DFT results

cubic Na16O32TeW7 (P-43m) by DFT (r2SCAN) -> bulk modulus K 60 GPa
triclinic BBi4FGe5O17 (P1) by hybrid DFT (HSE06) -> band strength A of the most intense infrared absorption with the HSE06 hybrid functional 1493 km/mol per formula unit, ΣI_IR/V (all modes, HSE06) 54.68 km/mol per Å³, fraction of the total IR intensity in the strongest line (HSE06) 7 %, highest zone-centre vibrational wavenumber from HSE06, excluding the LO shift 1068 cm-1
cubic Fe3NPt (Pm-3m) by DFT (r2SCAN) -> atomic volume 11.4 Å3/atom
cubic B6Mo2Ni21 (Fm-3m) by DFT (r2SCAN) -> ΔH_f -0.22 eV atom⁻¹